Compound  Symmetry  Case  Functional  Result
CuAgHgSiSeTe3  P1  on the lattice of NaAgHgSiSeTe3  GGA-PBEsol  ⟨dNN⟩ 2.468 Å; average of the 4 shortest interatomic distances from the Cu site 2.763 Å
AlBGaP3  No. 44  lattice fixed to that of GaAlBAs3  r²SCAN  ⟨dNN⟩ 2.302 Å; average of the 4 shortest interatomic distances from the P site 2.340 Å